Calculated properties

We ran DFT (r2SCAN) on the (100) surface of Ge2Si (space group C2/m) (17.8 Å film, hydrogen-capped) and found that its slab thickness between the outermost non-H nuclei is 15.78 Å and its shortest distance between non-H atoms is 2.349 Å.
We ran DFT-PBEsol on the BC8 germanium(110) surface (9.8 Å film with H-terminated surfaces) and found that its slab thickness between the outermost non-H nuclei is 9.437 Å and its shortest distance between non-H atoms is 2.415 Å.